DFT results

Crystal  Symmetry  System  Method  WF [eV]
Nb5Te  Cmmm  (010) surface, 20.6 Å film  HSE06 hybrid DFT  4.97
hR24-tungsten triboride(10-10) slab  -  7.5-Å-thick slab  DFT (PBEsol)  5.52